Simulation summary

Q: What does HSE06 give for the point defect v<sub>La</sub> in A-type lanthanum oxide (charge -2, spin 1/2, about Cs symmetry, nucleus: La with 7 O at 2.29 to 2.93 Å, 4.86 Å from the atom with the most spin) (remark: this charge is never the stable one; the state is in doubt; the isotropic part lacks core polarization)?
A: The principal ¹³⁹La hyperfine value (smallest in size) is 16.0 MHz, the principal ¹³⁹La hyperfine value (middle in size) is 16.2 MHz and the principal ¹³⁹La hyperfine value (largest in size) is 59.8 MHz.